{"compound": "gaseous FeOF", "system": "name: fluorooxoiron", "method": "G0W0@ωB97X-D3(BJ)//ωB97X-D3(BJ)", "remark": "not checked against measurements; a ground state's spin is unsure", "E_B of occupied level 7 (numbered from the HOMO, degenerate levels grouped) [eV]": 16.4, "E_B of occupied level 8 (numbered from the HOMO, degenerate levels grouped) [eV]": 16.5, "E_B of occupied level 9 (numbered from the HOMO, degenerate levels grouped) [eV]": 16.7, "E_B of occupied level 10 (numbered from the HOMO, degenerate levels grouped) [eV]": 27.5, "E_B of occupied level 11 (numbered from the HOMO, degenerate levels grouped) [eV]": 29.3, "E_B of occupied level 12 (numbered from the HOMO, degenerate levels grouped) [eV]": 35.3}
{"compound": "a-SiO2 with 1.4 free OH/nm²", "system": "reaction Si(SCH3)2* + CH3SH(g) → Si(SCH3)3* + H* (on O) at a top Si atom (originally bonded to 4 O), in-plane supercell area: 1.45 nm2", "method": "rev-vdW-DF2//r2SCAN+rVV10", "remark": "not checked against measurements; a state is an ion pair, not a neutral adsorbed molecule; a state may be metastable; another Si also takes a fifth neighbour, which the equation doesn't show; one patch of a glass that a learned potential made; the site is in a strained three-membered ring; the surface is metastable, as it has a lower form", "ligand-uptake reaction energy [eV]": -0.51}